Compound & Symmetry & System & measured & Theory & Remark & Calculated bandgap [eV] \\
\hline
GaGeAs & R-3m & on the lattice of GaGeSb & - & r2SCAN & - & 0.00 \\
Ga4TeS3H4 & P1 & - & - & HSE06+D3(BJ) & - & 2.22 \\
Ba2AgCu & R3m & - & - & LDA & - & 0.00 \\
Cu2CdGeS3Se & Cm & - & - & optPBE-vdW & doubtful: the gap is so narrow that the bands may be crossed or inverted & 0.12 \\
alpha-KHF2 & I4/mcm & - & - & HSE06 & - & 9.41 \\
Sn6SiO8 & F-43m & at 2.5 GPa & - & HISS & - & 2.18 \\
Zr2SnS2Se4 & P3m1 & under uniaxial strain of +1.2% in the [11-20] direction & - & rVV10 & - & 0.21 \\
In3GaB2P6 & P3m1 & lattice parameters set to In3GaB2As6 values & - & r²SCAN-L & - & 0.00 \\
AuCu5 & P-62m & lattice parameters set to AuZn5 values & - & LDA & - & 0.00 \\
RbLiZrF6 & P312 & lattice parameters set to CsLiZrF6 values & - & WC & - & 7.07 \\
CaZnSiTe4 & I-4 & - & - & r2SCAN & - & 1.80 \\
MoZn3 & P4/mmm & - & - & HSE06 & - & 0.00 \\
GeSiC2 & P-4m2 & +1.2% biaxial strain in the (001) plane & - & r2SCAN & - & 1.92 \\
Rb3TeO3F3 & R3 & - & - & r2SCAN & - & 3.51 \\
InPS3 & Immm & - & - & HSE06 & - & 2.27 \\
TaNiAl2 & P4/mmm & - & - & HSE06 & - & 0.00 \\
CaZrGeO5 & C2/c & (001) biaxial strain, ε = +1.6% & - & r2SCAN & - & 4.41 \\
BaCuAgGeS3Se & P1 & on the lattice of SrCuAgGeS3Se & - & DD-r²SCANH & - & 1.74 \\
Ga5N4Sb & Cm & - & - & HSE06 & - & 0.00 \\
NaAlNH & P63mc & - & - & CAM-B3LYP & - & 7.78 \\
Ga2Al5P7 & Imm2 & - & - & DD-r²SCANH & - & 2.44 \\
Li3ClI2 & Imm2 & - & - & HSE06 & - & 5.18 \\
15R-zinc sulfide & R3m & (0001) biaxial strain, ε = +0.8% & unstrained ZnS (phase not stated): band gap 3.6 eV (bulk) & r²SCANh & - & 3.40 \\
Si2GeSSe5 & P3m1 & - & - & HSE12 & - & 0.99 \\
Zr2TiNi & P4/mmm & - & - & HSE06 & - & 0.00 \\
Hf3VN4 & Pmm2 & - & - & HSE03+SOC & - & 0.00 \\
Bi2Ge2O7 & C2/m & lattice parameters set to Bi2Si2O7 values & - & HSE06 & - & 3.12 \\
Sr2YAgS4 & P2/m & - & - & HSE06 & - & 1.90 \\
Sr2MnSnO6 & I4/m & - & - & SOGGA & - & 0.74 \\
Mg4Al3GaAs4O4 & P1 & - & - & DD-r²SCANH+SOC & - & 2.49 \\
zinc-blende beryllium sulfide & F-43m & under uniaxial strain of -2% in the [001] direction & unstrained BeS (F-43m): band gap 5.5 eV & HSE06 & - & 3.92 \\
Cd4SSeTe2 & R3m & - & - & r²SCAN0 & - & 1.76 \\